Simulation summary

Formula & Symmetry & System & Functional & Result \\
\hline
BaCd & Pm-3m & - & revPBE+D3(BJ) & volume 36.5 Å³/atom \\
Al3P2Sb & P3m1 & keeping the Al3P2As lattice & DFT (LDA) & density of states within about 0.2 eV of the Fermi level 0.070 states/eV per atom \\
WMoN2 & P-6m2 & - & DFT-r2SCAN & density of states within about 0.2 eV of the Fermi level 0.420 states/eV per atom \\
Si2CSn & Fmm2 & +1% uniaxial strain along [001] & LAK & volume 19.2 Å³/atom \\